DFT results

Calculations on interstitial O near the interface of amorphous HfO2 on amorphous SiO2 (2.2 Å into the amorphous SiO2 from interface 2, bonded to 1 O + 1 Si at charge 0, bonded to 1 Hf + 1 Si at charge -2) with TASK (remark: one site in one model; a metastable level in HSE06; includes a wider rearrangement of the stack; the defect moves or rebonds away from this site; not converged with the cell's size; the same calculation in HSE06 missed its lab check) yield a thermodynamic transition level ε(0/-1) relative to the valence band maximum of amorphous HfO$_2$ of 0.77 eV and a thermodynamic transition level ε(-1/-2) relative to the valence band maximum of amorphous HfO$_2$ of 0.93 eV.
Calculations on near-interface oxygen vacancy in a-HfO$_2$/a-Al$_2$O$_3$ (1.7 Å deep in the a-HfO$_2$ layer measured from interface 2, bonded to 1 Al and 2 Hf) with TASK (remark: one site in one model; the glass itself may hold the carrier; not converged with the cell's size; the same calculation in HSE06 missed its lab check) yield a thermodynamic transition level ε(0/-1) relative to the valence band maximum of amorphous HfO$_2$ of 4.39 eV.